Within r²SCAN ΔSCF on r²SCAN+rVV10 geometries, Si(100)-p(2×2) (clean, buckled dimers) is found to have a Si 2p3/2 binding energy (interior line, about 4 Å deep, referenced to the vacuum level, calibrated to one measured line) of 104.24 eV.